Calculated properties

formula & space group & case & method & remark & result \\
\hline
SiMe3(NMe2) adsorbed on fluorinated bixbyite In2O3(111), with 10.1 F per nm² & - & coverage 0.56 per nm², intact & r²SCAN+rVV10 & not checked against measurements; one of several forms of this termination & adsorption energy (negative if bound) -1.44 eV \\
the reaction N2O* → N2* + O* on Ru(0001) precovered with 2.0 CH2CHCHCH2 per nm² & - & 1.02 nm² cell & r²SCAN+rVV10//rev-vdW-DF2 & not checked against measurements & reaction energy at infinite separation of the adsorbed species -2.78 eV \\
α-cristobalite SiO2(101) slab bearing 4.9 single silanols (≡Si-OH) per square nanometer of surface & - & band of the O-H stretch of hydrogen-bonded OH bonded to Si (one mode per cell) at the reacting site after the step O-Hf(C5H5)(OH)2* + H2O → O-Hf(OH)3* + CpH (earlier: HfCp(NMe2)3 binds at O-H and loses NMe2 as HNMe2, then H2O replaces the grafted group's NMe2 with OH, releasing HNMe2 (twice)), simulation cell of 1.6 nm² & DFT-PBEsol & not checked against measurements; the product may have lower forms & surface-normal component of the infrared intensity per cell 520 km/mol \\
third transition state in the aqueous cleavage of the Si-N bond of Si(NH2)(OH)2-NHSiH3 (a cluster model of silicon nitride) by HO2⁻ (keeping its O-O bond) & - & 3 further explicit waters, etchant at 1 mol/L, associative path; at this point: Si-N breaks & B3LYP-D4/C-PCM & - & length of the Si–N bond to the leaving group 2.664 angstrom; imaginary frequency (absolute value) 132 cm-1 \\
InGaZnO4 (amorphous, low density, 5.24 g/cm³) & - & H atom (of a hydroxyl; nearest O at 0.968 and 2.50 Å; its O has Zn at 2.03 Å (which has 4 O), Zn at 2.12 Å (5 O), In at 2.37 Å (5 O)) at interstitial H (charge -1; as a hydroxyl; nearest metals Zn at 2.5 Å, Zn at 2.6 Å, In at 2.8 Å, Ga at 2.9 Å and Zn at 3.1 Å) & HSE06 on r²SCAN geometries & such values missed their lab check, which had only other elements; a learned potential made the glass; the structure isn't a minimum in HSE06; metals trap two of the electrons, and in HSE06 such forms are almost never as stable as charge +1 & nuclear quadrupole coupling constant C_Q of ²H 0.301 MHz; quadrupole asymmetry parameter η 0.05 \\
titanium monosilicide & Pnma & calcium diffusing by the vacancy mechanism, replacing silicon, paired with a silicon vacancy, with b < c < a & PBEsol on r²SCAN geometries & the same calculation in r2SCAN missed its lab check & activation energy for diffusion with a frozen-in vacancy concentration 1.14 eV \\
extra Ge atom in porous OSG (SiCOH) with CH3:Si = 2:3 & - & energetically preferred site of each cell, arithmetic mean over cells & PBEsol on r²SCAN geometries & not checked against measurements; the glass is a bond-switching model & (+2/0) charge transition level above the VBM 1.51 eV \\
α-aluminum(III) oxide & R-3c & chromium on the aluminum site, charge -2, spin 5/2, about C3 symmetry, nucleus: Al with 6 O at 1.83 to 1.99 Å, 3.24 Å from the atom with the most spin, mean of 3 alike & hybrid DFT (HSE06) & the isotropic part lacks core polarization & smallest-magnitude principal component of A(²⁷Al) 1.49 MHz; intermediate-magnitude principal component of A(²⁷Al) 1.65 MHz; largest-magnitude principal value of the ²⁷Al hyperfine tensor 3.34 MHz \\
regular Si atom (as a self-trapping site) near the interface of HfO2/SiO2 on Si0.75Ge0.25(001) strained to Si & - & first SiO2/a-HfO2 interface (no. 2), 0.2 Å inside the HfO2, site coordination 4 O & hybrid DFT (HSE06) & one site in one model & net spin polarization N↑ − N↓ in charge state 0 0.00 Bohr magnetons \\
hexagonal lanthanum sesquioxide & P-3m1 & interstitial hydrogen atom neighboring strontium on the lanthanum site, charge 0, C1 symmetry, local vibrational mode: the highest of 3, mainly a stretch of O-H & DFT (r2SCAN) & rough, as the stretch pulls hard on its neighbours & deuterium isotopic shift Δν in the harmonic approximation (D substituted for the defect H) -953.4 cm-1; H/D wavenumber ratio in the harmonic approximation on deuteration of the defect 1.372; ¹⁶O → ¹⁸O isotope shift of the harmonic frequency for an O atom 0.97 Å from the defect H atom -12.1 cm-1 \\
a-InGaZnO (In:Ga:Zn = 3:2:1) & - & In atom (bonded to 5 O; 3.36 Å from the defect) at interstitial H (charge -1; as a hydroxyl; nearest metals In at 2.6 Å, In at 2.6 Å, Ga at 2.7 Å, In at 2.7 Å and Ga at 3.0 Å) & LAK on r²SCAN geometries & such values missed their lab check, which had only other elements; a learned potential made the glass; it may ionize in a larger cell; metals trap two of the electrons, and in HSE06 such forms are almost never as stable as charge +1 & C_Q (e²qQ/h) of ¹¹⁵In 315 MHz \\
amorphous In-Zn mixed oxide with a molar In-to-Zn ratio of 1:1 & - & O atom (bonded to 2 In and 2 Zn; to 1 In and 2 Zn without the defect; 3.32 Å from the defect) at interstitial H (charge -1; as a hydroxyl; nearest metals Zn at 2.4 Å, Zn at 2.5 Å, Zn at 2.8 Å, Zn at 2.8 Å and Zn at 2.8 Å) & DFT (r2SCAN) & such values missed their lab check; a learned potential made the glass; it may ionize in a larger cell; metals trap two of the electrons, and in HSE06 such forms are almost never as stable as charge +1; the sign means little, as η is near 1 & electric quadrupole coupling constant C_Q of the O-17 nucleus 2.37 MHz; quadrupole asymmetry parameter η 0.99 \\
V_O + N near the interface of a-HfO2 on a-SiO2 & - & in the amorphous HfO2, 1.2 Å away from interface 1 & DFT (r2SCAN) & one site in one model; not checked against measurements & binding energy of N relative to a free N atom (positive if bound), charge state 0 before and after binding 6.06 eV; energy required to remove the N atom to a free atom, with the Fermi level at the CBM of amorphous HfO2 9.29 eV \\
Si DB backed by three Si atoms near the Si(001)/SiO2 interface, interface model 3 & - & 0.8 Å into the Si from interface 2, total charge 0, reaction: Si• + H2O → Si-OH + H & DFT (r2SCAN) & one path at one site in one model; the bonds that change differ from those named; the released atom ends up bonded, not free; an end point may not be fully relaxed; the reactants have a lower arrangement; not checked against measurements & ETS − EIS 0.86 eV \\
zircon (ZrSiO4) & - & zirconium vacancy defect, net spin moment: 0 μB for charge 0, 1 μB for charge -1, metastable defect configuration for charge -1 & DFT (r2SCAN) & the spin is unsure; a lower electronic state was found; one charge is never the lowest (negative U); such energies were too low in their lab check & vertical luminescence energy for conduction-band electron capture, initial defect charge 0 0.51 eV; vertical hole photoionization energy of the defect in charge state 0 4.72 eV \\
gaseous InMe2(O2CH) & - & name: (formato)dimethylindium & binary-encounter-Bethe (BEB) theory on G0W0 levels//ωB97X-D3(BJ) & not checked against measurements & electron-impact ionization rate constant (Maxwellian EEDF, Te = 2 eV) 2.9e-16 m³/s; electron-impact ionization rate constant (Maxwellian EEDF, Te = 3 eV) 2.6e-15 m³/s; electron-impact ionization rate constant (Maxwellian EEDF, Te = 5 eV) 1.8e-14 m³/s; electron-impact ionization rate constant (Maxwellian EEDF, Te = 10 eV) 1e-13 m³/s \\